{"formula": "La2Y3", "sg": "R-3m", "case": "(10-11)-oriented surface, 9.3 Å film", "xc": "BEEF-vdW", "E_surf [J m-2]": 1.1}